DFT results

When substitutional arsenic (AsAu) in Au (Im-3m) (site fraction 1/32) is calculated with BEEF-vdW, the D(E) averaged from about 0.4 eV below to about 0.4 eV above EF is 0.297 states/eV per atom.
We ran DFT (r2SCAN) on a neutral Ag interstitial in YAg6Al4 (P-6m2) (33-atom cell) and found that its D(E) averaged from about 0.4 eV below to about 0.4 eV above EF is 0.274 states/eV per atom.
When bismuth at the gold position (BiAu) in L12 AuCu3 (site fraction 1/8) is calculated with HISS, the D(E) averaged from about 0.4 eV below to about 0.4 eV above EF is 0.210 states/eV per atom.
We ran DFT (r2SCAN) on neutral interstitial silver (Ag_i) in AuAg12Sn6 (R-3) (simulation box of 38 atoms) and found that its D(E) averaged from about 0.4 eV below to about 0.4 eV above EF is 0.278 states/eV per atom.
When Co2Se3 (R-3c) is calculated with DFT (LDA), the D(E) averaged from about 0.4 eV below to about 0.4 eV above EF is 0.542 states/eV per atom.
We ran r²SCAN+SOC on zirconium at the titanium position (ZrTi) in MgTi2Nb (P4/mmm) (site fraction 1/16) and found that its D(E) averaged from about 0.4 eV below to about 0.4 eV above EF is 1.231 states/eV per atom.
We ran DFT (r2SCAN) on Si7C (Pm) and found that its D(E) averaged from about 0.4 eV below to about 0.4 eV above EF is 0.071 states/eV per atom.
We ran DFT (LDA) on tungsten at the titanium position (WTi) in cubic TiAl3 (12.5% W doping) and found that its D(E) averaged from about 0.4 eV below to about 0.4 eV above EF is 0.605 states/eV per atom.
When Ti substituting for Cr in CrRhPtPd (P4mm) (1 in 8) is calculated with DFT (PBEsol), the D(E) averaged from about 0.4 eV below to about 0.4 eV above EF is 0.953 states/eV per atom, the spin polarization around the Fermi energy is 3.43 %, the M_tot per cell is 1.98 Bohr magnetons and the maximum site-projected spin moment is 1.720 Bohr magnetons.
When a neutral antimony-on-cobalt antisite defect (SbCo) in Co4SnSb12 (Im-3) (simulation box of 34 atoms) is calculated with r²SCAN+rVV10, the D(E) averaged from about 0.4 eV below to about 0.4 eV above EF is 0.388 states/eV per atom.
When a neutral vacancy on the platinum sublattice (VPt) (next to 4 Nb and 8 Pt) in NbPt5Pd2 (I4/mmm) (simulation box of 32 atoms) is calculated with DFT (r2SCAN), the D(E) averaged from about 0.4 eV below to about 0.4 eV above EF is 0.724 states/eV per atom.
We ran r²SCAN-L on phosphorus at the selenium position (PSe) in Y4CSeS2 (P2/m) (25% P doping) and found that its D(E) averaged from about 0.4 eV below to about 0.4 eV above EF is 0.281 states/eV per atom.
When tin at the bismuth position (SnBi) (site 2 of 2) in Sr3BiO6 (R-3) (site fraction 1/4) is calculated with DFT (r2SCAN), the D(E) averaged from about 0.4 eV below to about 0.4 eV above EF is 0.994 states/eV per atom.
We ran DFT (PBEsol) on a neutral vacancy on the calcium sublattice (VCa) in CaMg2Rh (Cmcm) (simulation box of 32 atoms) and found that its D(E) averaged from about 0.4 eV below to about 0.4 eV above EF is 0.472 states/eV per atom.
When CePt3B (Pm-3m) is calculated with v2-sregTM (remark: doubtful: the average over energy may be far from the value at the Fermi level itself, and can even change the other way), the D(E) averaged from about 0.4 eV below to about 0.4 eV above EF is 1.263 states/eV per atom.
We ran optB88-vdW on chlorine at the boron position (ClB) in Y2Ru2BSi2 (C2/m) (site fraction 1/4) and found that its D(E) averaged from about 0.4 eV below to about 0.4 eV above EF is 0.484 states/eV per atom.
When substitutional nickel (NiIn) in body-centered tetragonal In (site fraction 1/32) is calculated with vdW-DF-C09, the D(E) averaged from about 0.4 eV below to about 0.4 eV above EF is 0.452 states/eV per atom.
When a neutral antimony-on-tellurium antisite defect (SbTe) in Sb3Te2 (R-3m) (simulation box of 65 atoms) is calculated with DFT (PBEsol), the D(E) averaged from about 0.4 eV below to about 0.4 eV above EF is 0.506 states/eV per atom.
We ran SOGGA on nickel at the cobalt position (NiCo) (11-fold site) in CaCo6As4 (P-6m2) (site fraction 1/18) and found that its D(E) averaged from about 0.4 eV below to about 0.4 eV above EF is 0.673 states/eV per atom.
We ran DFT (r2SCAN) on SrMgPd5P2 (P4/mmm) and found that its D(E) averaged from about 0.4 eV below to about 0.4 eV above EF is 0.313 states/eV per atom.
We ran vdW-DF-cx on a neutral Ti-on-In antisite in Ti3Rh2In3 (P-62m) (24-atom cell) and found that its D(E) averaged from about 0.4 eV below to about 0.4 eV above EF is 0.856 states/eV per atom.
We ran hybrid DFT (HSE06) on In substituting for Bi (next to 1 Bi, 6 Ca and 1 Zn) in Ca2Zn2Bi3 (P-1) (1 in 12) and found that its D(E) averaged from about 0.4 eV below to about 0.4 eV above EF is 0.136 states/eV per atom.
We ran DFT (r2SCAN) on Mo substituting for Ru in YMnRuC2 (I-4m2) (1 in 5) (remark: doubtful: it relaxed to a cell whose proportions differ from the given one's by over 8%) and found that its D(E) averaged from about 0.4 eV below to about 0.4 eV above EF is 0.357 states/eV per atom, its spin polarization around the Fermi energy is -11.30 %, its M_tot per cell is 11.84 Bohr magnetons and its maximum site-projected spin moment is 2.559 Bohr magnetons.
We ran SCAN+rVV10 on a neutral aluminum-on-iridium antisite defect (AlIr) in Ir2Al3 (P-3m1) (simulation box of 45 atoms) and found that its D(E) averaged from about 0.4 eV below to about 0.4 eV above EF is 0.448 states/eV per atom.
We ran hybrid DFT (HSE06) on a neutral vacancy on the manganese sublattice (VMn) (14-fold site) in Mn4C (Pm-3m) (simulation box of 40 atoms) and found that its D(E) averaged from about 0.4 eV below to about 0.4 eV above EF is 0.481 states/eV per atom, its spin polarization around the Fermi energy is -51.03 %, its M_tot per cell is 115.4 Bohr magnetons and its maximum site-projected spin moment is 4.286 Bohr magnetons.
We ran hybrid DFT (HSE06) on a neutral carbon-on-nitrogen antisite defect (CN) (site 2 of 3) in Hf6CN5 (R-3) (simulation box of 48 atoms) and found that its D(E) averaged from about 0.4 eV below to about 0.4 eV above EF is 0.177 states/eV per atom.
When silver at the gold position (AgAu) in AuAl (Pnma) (25% Ag doping) is calculated with r²SCAN+rVV10 (remark: doubtful: the cells may differ in a second way, such as a distortion that only some of them made, so their differences needn't come from the stated change), the D(E) averaged from about 0.4 eV below to about 0.4 eV above EF is 0.206 states/eV per atom.
When a neutral copper-on-palladium antisite defect (CuPd) (next to 4 Cu and 8 Pd) in NbPd6Cu (P4/mmm) (simulation box of 32 atoms) is calculated with optB88-vdW, the D(E) averaged from about 0.4 eV below to about 0.4 eV above EF is 0.700 states/eV per atom.
We ran DFT (r2SCAN) on a neutral vacancy on the niobium sublattice (VNb) (site 2 of 6) in Nb14WPt (Cmmm) (simulation box of 32 atoms) and found that its D(E) averaged from about 0.4 eV below to about 0.4 eV above EF is 0.974 states/eV per atom.
We ran DFT (PBEsol) on Co3PdNi4 (Pm) and found that its D(E) averaged from about 0.4 eV below to about 0.4 eV above EF is 1.208 states/eV per atom, its spin polarization around the Fermi energy is -68.77 % and its maximum site-projected spin moment is 1.796 Bohr magnetons.
We ran DFT (PBEsol) on sulfur at the carbon position (SC) in Hf4TiC2N3 (Immm) (site fraction 1/6) and found that its D(E) averaged from about 0.4 eV below to about 0.4 eV above EF is 0.326 states/eV per atom.
When TaTi4Pt3 (Cmmm) is calculated with hybrid DFT (HSE06), the D(E) averaged from about 0.4 eV below to about 0.4 eV above EF is 0.696 states/eV per atom.